Computed values

NaSbSeTe (space group No. 160); LDA (remark: doubtful: it includes the strain energy of another functional's geometry); ΔH_f -0.53 eV atom⁻¹
CrSiTe3 (space group R-3); r2SCAN (remark: doubtful: it includes the strain energy of another functional's geometry); ΔH_f -0.32 eV atom⁻¹
Sn2S3Se (space group No. 26); PBE+D3 (remark: doubtful: it includes the strain energy of another functional's geometry); ΔH_f -0.46 eV atom⁻¹
Ta4NbMoC6 (space group Cm); r2SCAN; ΔH_f -0.59 eV atom⁻¹
ScLuSi2O7 (space group No. 5); PBE; ΔH_f -3.23 eV atom⁻¹
NbTaLi2O6 (space group No. 225); LDA; ΔH_f -2.81 eV atom⁻¹
MoSSe (space group No. 186); SevenNet-l3i5+D3(BJ) (machine-learned potential); ΔH_f -0.84 eV atom⁻¹
CSi2 (space group No. 12); PBE; ΔH_f 0.22 eV atom⁻¹
Hf4AgCu (space group C2/m); PBEsol; ΔH_f -0.14 eV atom⁻¹
Al3InAsSb3 (space group R3m); MACE-MPA-0+D3(BJ) (machine-learned potential); ΔH_f -0.12 eV atom⁻¹
AlInAsSb (space group No. 160); SCAN (remark: doubtful: it includes the strain energy of another functional's geometry); ΔH_f -0.29 eV atom⁻¹
In4TeSe2S (space group No. 8); PBE+D3(BJ); ΔH_f -0.45 eV atom⁻¹
Tl2ZnI4 (space group P21); PET-OMAD-S (machine-learned potential); ΔH_f -0.72 eV atom⁻¹
Ba3Ti2NbO9 (space group P-3m1); r2SCAN (remark: doubtful: it includes the strain energy of another functional's geometry); ΔH_f -3.34 eV atom⁻¹
SnGeSe4 (space group P2/m); r2SCAN+D3(BJ) (remark: doubtful: it includes the strain energy of another functional's geometry); ΔH_f -0.29 eV atom⁻¹
Pb4Zr2TiSnO12 (space group I4mm); MACE-MPA-0+D3(BJ) (machine-learned potential); ΔH_f -2.34 eV atom⁻¹
CrLaGe3 (space group No. 194); PBEsol; ΔH_f -0.51 eV atom⁻¹
Se5S (space group C2); PBE+D3(BJ); ΔH_f 0.00 eV atom⁻¹
In6Au6Zr3Hf (space group No. 121); PET-MAD-S 1.6 (machine-learned potential); ΔH_f -0.36 eV atom⁻¹
TiTaSiGe (space group Pmn21); revPBE (remark: doubtful: it includes the strain energy of another functional's geometry); ΔH_f -0.31 eV atom⁻¹
GaInCdSe4 (space group No. 82); r2SCAN; ΔH_f -0.74 eV atom⁻¹
CdS (space group No. 194); WC (remark: doubtful: it includes the strain energy of another functional's geometry); ΔH_f -0.49 eV atom⁻¹; vs measured: CdS (P63mc): formation enthalpy = -161.92 kJ/mol (298 K)
zircon-type ScPO4; rSCAN (remark: doubtful: it includes the strain energy of another functional's geometry); ΔH_f -3.14 eV atom⁻¹
Hf4ZrTi3S16 (space group P-3m1); LDA (remark: doubtful: it includes the strain energy of another functional's geometry); ΔH_f -1.58 eV atom⁻¹
Al4CuRh (space group No. 97); PBEsol (remark: doubtful: it includes the strain energy of another functional's geometry); ΔH_f -0.40 eV atom⁻¹
Ta2LiNaO6 (space group No. 146); LDA (remark: doubtful: it includes the strain energy of another functional's geometry); ΔH_f -2.97 eV atom⁻¹
Pb2HfTiO6 (space group I4/m); PBEsol; ΔH_f -2.46 eV atom⁻¹
Ni5MnCo6Fe4 (space group No. 69); PET-OMat-S (machine-learned potential); ΔH_f -0.01 eV atom⁻¹
AlScO3 (space group No. 155); PBEsol; ΔH_f -3.30 eV atom⁻¹
HfWS4 (space group No. 74); PBEsol; ΔH_f -1.04 eV atom⁻¹
InGaO3 (space group Cm); PBE+D3(BJ) (remark: doubtful: it includes the strain energy of another functional's geometry); ΔH_f -1.65 eV atom⁻¹
Cd4SeS3 (space group No. 215); revPBE+D3(BJ); ΔH_f -0.68 eV atom⁻¹